First-principles data

The band of the Si-H stretch of SiH bonded to three Si (3 modes per cell) at the reacting site after the step Si-H* + Hf(OMe)4 → Si-Hf(OMe)3* + MeOH on 2×1-reconstructed (100) face of silicon with one hydrogen atom chemisorbed on every dimer atom (A_cell = 1.2 nm²) was studied in rev-vdW-DF2 (remark: not checked against measurements; the product may have lower forms), where its IR intensity per cell from the dynamic dipole normal to the surface equals 51 km/mol.
An O atom (neighbours Ga at 1.80 Å (which has 4 O), Zn at 1.94 Å (4 O), Zn at 1.98 Å (4 O)) in amorphous In-Ga-Zn-O (In:Ga:Zn = 1:3:2) (non-defective cell, melt-quench realization 8, spectrum broadened by 1 eV, photon energies calibrated using the experimental ZnO peak) was studied in r2SCAN with half a core hole (remark: not checked against measurements; a learned potential made the glass), where its O K-edge XAS peak cross-section (1st of 2 peaks) equals 1.25 Mb and its absolute height of the 2nd of 2 peaks in the oxygen K-edge absorption spectrum equals 0.47 Mb.
Ru at the coincidence interface of Rh(111) with Ta-terminated WC-type TaN(0001) (one solute atom per 1.00 nm², matched at 16:13 surface cells, rotated by 13.9°, TaN strained by 1.5% and 1.5%) was studied in r2SCAN (remark: not checked against measurements; an idealized interface, with no sites tried inside the TaN), where its min E_seg vs. substitutional solute in bulk Rh (E_seg < 0: segregation favored) equals 0.08 eV.
In solute in TaN (P-62m) (chemical potentials bounded by the elemental phases or spontaneous vacancy formation, competing compounds not considered) was studied in r2SCAN (remark: not checked against measurements; may not be converged with the cell's size; this route is in doubt), where its equilibrium activation energy for diffusion by the interstitial mechanism, relative to its most stable site (Ta-rich limit) equals 10.81 eV and its equilibrium activation energy for diffusion by the interstitial mechanism, relative to its most stable site (N-rich limit) equals 13.51 eV.
Within LDA, tetragonal (P42/nmc) HfO2 co-doped with 3.12 at.% Al and 3.12 at.% P (cation basis) (fully relaxed Hf30AlPO64 supercell, one special quasi-random structure) (remark: the same calculation in r2SCAN+rVV10 missed its lab check; a more distorted form of the stress-free polar phase is lower; the tetragonal cell is distorted, and is tetragonal only on average) is found to have a total energy relative to the ferroelectric orthorhombic phase (Pca21) of -26.0 meV per formula unit.
Within LDA on r2SCAN+rVV10 geometries, the short-circuited TiN(111)/Pca2_1-ZrO2(001)/TiN(111) heterostructure with each electrode terminated by its Ti plane (8 cation planes thick, rock-salt TiN strained to fit the film, abrupt single-domain model, polarization counted from cubic fluorite, with 1/2 O added and 1/2 H added for each outermost cation at its top interface) (remark: not checked against measurements) is found to have a [E(P↑) − E(P↓)]/A of -0.27 J m⁻².
Al(CH3O)(CH3)Cl + CH3OH → Al(CH3O)2Cl + CH4 (gas-phase protonolysis) was studied in transition-state theory with Eckart tunneling on r2SCAN-D4//ωB97X-D3(BJ) (remark: the same calculation in ωB97M-V missed its lab check on rates; overstated, as the saddle lies below the reactants), where its log10 k_HPL at 100 °C (k in cm³/molecule/s) equals -10.6, its log10 k_HPL at 200 °C (k in cm³/molecule/s) equals -11.4, its log10 k_HPL at 300 °C (k in cm³/molecule/s) equals -12.0 and its log10 k_HPL at 400 °C (k in cm³/molecule/s) equals -12.3.
Within rev-vdW-DF2, SiH3Cl adsorbed on Si-terminated CoSi2(111) precovered with 4.0 (Cp) per nm² (1.49 nm² cell) (remark: this method missed its lab check on clean surfaces; the layer has a lower arrangement that the search missed; the clean surface's cell may differ in width) is found to have a shift in adsorption energy vs. the clean surface (positive if weaker) of -0.10 eV.
a vacancy on the Si site near the interface of HfO2/SiO2 on Si0.75Ge0.25(001) pseudomorphic to Si (3.1 Å inside Si0.75Ge0.25 from interface 1, the top Si0.75Ge0.25 (001) surface capped by SiO2) was studied in TASK (remark: one site in one model; a metastable level in HSE06; the defect moves or rebonds away from this site; a nearby site is lower; a lower state of another sort isn't counted; the same calculation in HSE06 missed its lab check), where its (-1/-2) charge transition level above the VBM of Si0.75Ge0.25 equals 0.17 eV.
F trapped at a vacancy of Si in VSi2 (P6222) (F next to 2 V and 4 Si) was studied in r2SCAN+rVV10 on rescaled r2SCAN geometries (remark: not checked against measurements), where its binding energy of interstitial fluorine to the vacancy excluding ZPE (positive for attraction) equals 3.16 eV and its vacancy trap binding energy for the fluorine interstitial (attraction positive, r2SCAN ZPVE included) equals 3.18 eV.
Within HSE06, a P_Si-La_Zr pair in ZrSiO4 (I41/amd) (most favourable atomic arrangement for each defect charge) (remark: the supercell may bias an open shell's anisotropy; not checked against measurements) is found to have a dΔE_f/dε for (001) in-plane biaxial strain (positive in tension), q = +1, εF = 0 at the VBM of -311 meV/%, a strain derivative of the defect formation energy for uniaxial stress along [100] (tensile strain positive), charge state +1, EF at the VBM, minimum over defect orientations of -165 meV/% and a strain coefficient of the formation energy (tension positive) for uniaxial loading along [100] with free lateral relaxation, most positive over orientations, charge +1, Fermi level at EV of -132 meV/%.
Within r2SCAN+rVV10//rev-vdW-DF2, AlH3(N(CH3)3) adsorbed on Al/Ir-terminated IrAl(110) precovered with 6.8 Cl per nm² (lateral cell area: 1.02 nm²) (remark: the same calculation in rev-vdW-DF2 missed its lab check on clean surfaces; it may split as it lands) is found to have a binding energy to the surface (negative if bound) of -3.69 eV and a shift in adsorption energy vs. the clean surface (positive if weaker) of 0.54 eV.
Within r2SCAN, an O atom (bonded to 3 In; 2.79 Å from the defect) at an O vacancy holding two H (charge +2; as one H on metal and a hydroxyl; the missing O was bonded to 4 In; nearest metals In at 2.1 Å, In at 2.3 Å, In at 2.5 Å, In at 2.6 Å and Ga at 3.3 Å) in amorphous In-Ga-Zn oxide (In:Ga:Zn = 4:1:1) (remark: not checked against measurements; a learned potential made the glass; without the cell's charged background, about 0.2 eV higher per unit of positive charge; with the core hole its sign may differ) is found to have an initial-state ΔBE(O 1s) vs. the O mean in the defect-free film of -0.09 eV and an initial-state oxygen 1s core-electron binding energy minus that of the same atom without the defect of 0.60 eV.
Sr on Hf's site next to a vacancy of O in monoclinic HfO2 (P21/c) (charge -1, spin 1/2, on the O site with 3 Hf at a mean 2.08 Å, about C1 symmetry, nucleus: Hf with 7 O at 2.03 to 2.25 Å, 3.52 Å from the atom with the most spin) was studied in r2SCAN on HSE06 geometries (remark: hardly checked against measurements for such a metal; the orbital term is left out, and may be large; the isotropic part lacks core polarization), where its A_iso(¹⁷⁷Hf) equals 15.8 MHz and its axial part (A∥ − A_iso)/2 of the ¹⁷⁷Hf hyperfine tensor equals 0.66 MHz.
An In atom (bonded to 5 O at 2.07 to 2.22 Å) in non-crystalline In-Ga oxide of metal composition In:Ga = 1:1 (quenched sample no. 5, free of defects) was studied in r2SCAN (remark: such values missed their lab check, which had only other elements; a learned potential made the glass), where its ¹¹⁵In nuclear quadrupole coupling constant (C_Q) equals 184 MHz and its electric field gradient asymmetry parameter equals 0.23.
Within LC-ωPBE-D3(BJ)/SMD//B3LYP-D4 with no outer waters, the binding of C10H12N2O8⁴⁻ to [La(H2O)9]³⁺ in water to give [La(C10H12N2O8)(H2O)3]⁻ and 6 H2O (ligand, in any protonation state: ethylenediaminetetraacetate) (remark: the same calculation in ωB97M-V/SMD missed its lab check; the method's mean absolute error on like measurements is 10.4 log units) is found to have a log10 of the association constant at 25 °C of 39.5.
A Zn atom (bonded to 4 O; to 3 O without the defect; 3.04 Å from the defect) at an O vacancy with one H 3.0 Å away (charge -1; as H on metal; the missing O was bonded to 1 In, 1 Ga and 1 Zn; the metals nearest to the vacant site are Zn at 1.6 Å, In at 2.0 Å, Ga at 2.5 Å, Zn at 3.1 Å and Zn at 3.5 Å) in amorphous InGaZnO4 (cooled at 270 K/ps) was studied in HSE06 on r2SCAN geometries (remark: such values missed their lab check; a learned potential made the glass; it may ionize in a larger cell; metals trap two of the electrons, and in HSE06 such forms are almost never as stable as charge +1; includes a lasting rearrangement of the glass), where its ⁶⁷Zn quadrupole coupling constant (C_Q) equals 15.7 MHz.
A Ti_Zr-Ca_Zr pair in m-ZrO2 (most favourable atomic arrangement for each defect charge) was studied in HSE06 (remark: the pair may not be bound; the supercell may bias an open shell's anisotropy; not checked against measurements), where its lowest of the three principal elastic dipole components, charge -3, Fermi level pinned to the VBM (positive = lattice dilation) equals 1.9 eV, its middle eigenvalue of the elastic dipole tensor, charge state -3, EF at the valence band maximum (positive for lattice expansion) equals 5.5 eV and its largest principal value of the elastic dipole tensor in charge state -3 with the Fermi level at the VBM (positive for lattice expansion) equals 19.1 eV.
the product complex of the gas-phase ligand exchange AlF3 + BBr3 → AlBrF2 + BBr2F (singlet) was studied in ωB97X-D3(BJ), where its entropy relative to the separated reactants at 298 K and 1 bar equals -149.4 J/(mol K), its Al–Br bond length (additional bond between the reactants) equals 2.34 Å, its Mayer bond index of the additional Al–Br bond joining the two reactants equals 0.82, its F–B bond length (additional bond between the reactants) equals 1.48 Å, its Mayer bond index of the additional F–B bond joining the two reactants equals 0.73 and its Hirshfeld charge of the first reactant fragment equals -0.01 e.
Within r2SCAN, an additional O atom in a-Ru72B28 (single cell, lowest-energy site, Ru neighbors at 2.02, 2.06, 2.08 and 2.24 Å) (remark: a most stable site has a host atom moved to another place, and a lower one may have been missed; a learned potential made the glass) is found to have a lowest of the three O vibrational frequencies with host atoms fixed of 338 cm^-1, a frozen-host O vibrational frequency ν2 (second of three in ascending order) of 440 cm^-1 and a vibrational frequency ν_max of O (highest of 3 modes, fixed host) of 501 cm^-1.
Within PBEsol on r2SCAN geometries, Sn_Mo in Mo3Si (Pm-3n) (chemical potentials bounded by the elemental phases or spontaneous vacancy formation, competing compounds not considered) (remark: not checked against measurements) is found to have a solution energy of Sn under Mo-rich conditions, relative to bulk Sn of 3.23 eV and a solution energy of Sn under Si-rich conditions, relative to bulk Sn of 2.74 eV.
Within HISS, a V_O-V_O pair in ordered Hf0.5Zr0.5O2 (Pc) (O sites coordinated by 2 Hf + 1 Zr (mean bond 2.11 Å) and by 2 Hf + 2 Zr (mean bond 2.19 Å), magnetic moment 1 μB for q = +3 and 0 μB for q = +2, q = +3 in its metastable geometry) (remark: one charge is never the lowest (negative U); the pair isn't bound at some charges; the host also self-traps holes; such barriers missed their lab check, and real ones can be far lower) is found to have a hole capture barrier Eb (classical, CCD, initial charge state q = +2) of 2.49 eV and an activation barrier for capture of a hole at charge +2, Marcus model of 2.33 eV.
Within LAK on r2SCAN geometries, MgZnO2 (Pmc2₁) containing 6.6×10²⁰ cm⁻³ W dopants on Mg sites (W occupancy of 3.12% of the Mg sites) (chemically ordered alloy, supercell of neutral dopants, lattice constants from undoped r2SCAN, m dopant site, SOC not included) (remark: not checked against measurements; another form is close in energy, and other methods may prefer it; one dopant per cell can't show mixed charge states) is found to have a ratio of free-electron concentration to dopant concentration of 1.
Within optB88-vdW//rev-vdW-DF2, the reaction Rh(cod)(Cp)* → Rh(cod)* + (Cp)* on Rh(211) precovered with 7.3 CO per nm² (1.78 nm² cell, cod: 1,5-cyclooctadiene) (remark: the same calculation in rev-vdW-DF2 missed its lab check on clean surfaces' barriers; an adsorbate's ring lies on the surface, and has nearly left its metal) is found to have an activation energy from the adsorbed reactant of 0.21 eV.